Computed values

LaRu2Al2B in P4/mmm, r2SCAN structure; r²SCAN + spin-orbit coupling; ρ₀λ product along a (constant mean free path approximation) 27.8 ×10⁻¹⁶ Ω m²; (ρ₀λ)_c, constant mean free path 19.6 ×10⁻¹⁶ Ω m²; resistivity scaling figure of merit ρλ (constant-λ approximation, from orientation-averaged σ) 24.4 ×10⁻¹⁶ Ω m²
YPd5Al2 in I4/mmm, r2SCAN structure; PBEsol; ρ₀λ product along a (constant mean free path approximation) 17.7 ×10⁻¹⁶ Ω m²; (ρ₀λ)_c, constant mean free path 35.5 ×10⁻¹⁶ Ω m²; resistivity scaling figure of merit ρλ (constant-λ approximation, from orientation-averaged σ) 21.2 ×10⁻¹⁶ Ω m²
LiIrGa2 in Fm-3m; HSE06 (remark: not checked against measurements); product of bulk resistivity and electron mean free path, ρ₀λ, for constant mean free path 8.41 ×10⁻¹⁶ Ω m²
Pd5TlAs in P4/mmm, r2SCAN structure; r2SCAN; ρ₀λ product along a (constant mean free path approximation) 39.3 ×10⁻¹⁶ Ω m²; (ρ₀λ)_c, constant mean free path 26.5 ×10⁻¹⁶ Ω m²; resistivity scaling figure of merit ρλ (constant-λ approximation, from orientation-averaged σ) 33.9 ×10⁻¹⁶ Ω m²
LuRu in Pm-3m; HSE06 (remark: not checked against measurements); product of bulk resistivity and electron mean free path, ρ₀λ, for constant mean free path 7.69 ×10⁻¹⁶ Ω m²
MnP-type palladium monosilicide; r²SCAN + spin-orbit coupling (remark: not checked against measurements); ρ₀λ product along a (constant mean free path approximation) 11.0 ×10⁻¹⁶ Ω m²; b-axis ρ₀λ figure of merit in the constant-mean-free-path approximation 15.5 ×10⁻¹⁶ Ω m²; (ρ₀λ)_c, constant mean free path 16.5 ×10⁻¹⁶ Ω m²; directionally averaged resistivity–mean free path product, constant-λ approximation 13.9 ×10⁻¹⁶ Ω m²
Pd5SnP in P4/mmm, r2SCAN structure; r2SCAN; ρ₀λ product along a (constant mean free path approximation) 14.5 ×10⁻¹⁶ Ω m²; (ρ₀λ)_c, constant mean free path 14.0 ×10⁻¹⁶ Ω m²; resistivity scaling figure of merit ρλ (constant-λ approximation, from orientation-averaged σ) 14.3 ×10⁻¹⁶ Ω m²
fcc lead; HSE06 (remark: not checked against measurements; the lattice has imaginary phonons at 295 K in one or more functionals); product of bulk resistivity and electron mean free path, ρ₀λ, for constant mean free path 8.14 ×10⁻¹⁶ Ω m²
YAu3 in Pmmn, r2SCAN structure, axes a < c < b; PBEsol; ρ₀λ product along a (constant mean free path approximation) 16.5 ×10⁻¹⁶ Ω m²; b-axis ρ₀λ figure of merit in the constant-mean-free-path approximation 13.7 ×10⁻¹⁶ Ω m²; (ρ₀λ)_c, constant mean free path 19.6 ×10⁻¹⁶ Ω m²; resistivity scaling figure of merit ρλ (constant-λ approximation, from orientation-averaged σ) 16.2 ×10⁻¹⁶ Ω m²
YSn2 in Cmcm, r2SCAN structure, axes c < a < b; HSE06; ρ₀λ product along a (constant mean free path approximation) 17.5 ×10⁻¹⁶ Ω m²; b-axis ρ₀λ figure of merit in the constant-mean-free-path approximation 21.5 ×10⁻¹⁶ Ω m²; (ρ₀λ)_c, constant mean free path 12.3 ×10⁻¹⁶ Ω m²; resistivity scaling figure of merit ρλ (constant-λ approximation, from orientation-averaged σ) 16.2 ×10⁻¹⁶ Ω m²
YAu in Cmcm, r2SCAN structure, axes a < c < b; r2SCAN; ρ₀λ product along a (constant mean free path approximation) 14.1 ×10⁻¹⁶ Ω m²; b-axis ρ₀λ figure of merit in the constant-mean-free-path approximation 17.6 ×10⁻¹⁶ Ω m²; (ρ₀λ)_c, constant mean free path 15.9 ×10⁻¹⁶ Ω m²; resistivity scaling figure of merit ρλ (constant-λ approximation, from orientation-averaged σ) 15.7 ×10⁻¹⁶ Ω m²
Y3Tl5 in Cmcm, r2SCAN structure, axes b < a < c; r²SCAN + spin-orbit coupling; ρ₀λ product along a (constant mean free path approximation) 24.8 ×10⁻¹⁶ Ω m²; b-axis ρ₀λ figure of merit in the constant-mean-free-path approximation 28.5 ×10⁻¹⁶ Ω m²; (ρ₀λ)_c, constant mean free path 30.5 ×10⁻¹⁶ Ω m²; resistivity scaling figure of merit ρλ (constant-λ approximation, from orientation-averaged σ) 27.7 ×10⁻¹⁶ Ω m²